DFT results

Crystal, Space group, System, Method, Remark, Specific surface energy [J m-2]
(0 1 0)-oriented Sr2ZrO4 surface, Pbam, 15.3 Å slab, rigid-ion Morse (force field), -, 1.30
(0 1 0)-oriented Li2NbO3 surface, C2/m, 13.2 Å slab, BEEF-vdW, doubtful: it includes the strain energy of another functional's geometry, 1.53
(1 1 0)-oriented Fr2ScAgCl6 surface, Fm-3m, 7.3 Å slab, r2SCAN, -, 0.23
YZn2Ga, P63/mmc, "(10-10) surface, 7.4 Å film", r2SCAN, -, 1.38
ThS2 (thorium(IV) sulfide), Fm-3m, "(1 1 1) facet, 11.4 Å slab", PBEsol, -, 0.55
(1 1 0)-oriented Sc5IrNi4 surface, P4/mmm, 8.8 Å slab, vdW-DF2, doubtful: it includes the strain energy of another functional's geometry, 1.16
Mg3BN3 (magnesium boron nitride), P4/mmm, "(1 1 0) facet, 6.5 Å slab", r2SCAN, -, 0.83
(0 1 0)-oriented In6Ga2Bi surface, C2/m, 7.0 Å slab, r2SCAN, doubtful: it includes the strain energy of another functional's geometry, 0.33
(0 1 0)-oriented SrAu2SnS4 surface, I222, 19.0 Å slab, PBEsol+D3, doubtful: it includes the strain energy of another functional's geometry, 0.70
(1 1 0)-oriented CsLiSeO4 surface, F-43m, 8.6 Å slab, r2SCAN, -, 0.34
Zr2NbBi, P4/mmm, "(110) surface, 12.9 Å film", r2SCAN, -, 1.28
(1 0 1)-oriented Ca5Pd4Ag surface, P4/mmm, 10.3 Å slab, PET-OMat-S (machine-learned potential), -, 0.93